Simulation summary

triclinic ZnGa4Al5 (P-1), Ge_{Ga} center (site 2 of 2), 1 in 20 / DFT (LDA) (remark: doubtful: it includes the strain energy of another functional's geometry) / substitution energy E_sub: 0.3 eV